| crystal | symmetry | functional | calculated least direct gap [eV] | calculated band gap with spin-orbit coupling [eV] | calculated least direct gap with spin-orbit coupling [eV] |
|---|---|---|---|---|---|
| KTlF2 | P2_1/m | hybrid DFT (HSE06) | 4.16 | 3.83 | 3.90 |